ScCu3Ga2O6 (P-3m1) by GGA-PBEsol -> average electron effective mass 0.49 m_0
IrN2 (P21/c, #14), ε_[010] = -1.2%, uniaxial by HSE -> lowest ω_opt(Γ) (< 0 if imaginary) 185.2 cm⁻¹
CoPtAl2 (Pmc21, #26) by HSE -> V/N 13 Å³/atom
Tl2PdClBr3 (Amm2, #38) by SCAN+rVV10 -> calculated band gap Eg 0.9 eV
Pd3Au (I4/mmm) by GGA-PBEsol -> V/N 15 Å³/atom
ScBrI2 (Cm, #8) by BEEF-vdW (remark: doubtful) -> orientationally averaged effective hole mass (harmonic average) 2.216 m_0
orthorhombic perovskite LaGaO3, +1.5% equibiaxial strain in (001), other strain components zero by r²SCAN -> strain energy 6.175 meV/atom, half-trace of the in-plane stress tensor (compression negative) 5.412 GPa
HfNbInAl (P4mm) by GGA-PBEsol -> bulk modulus K 128 GPa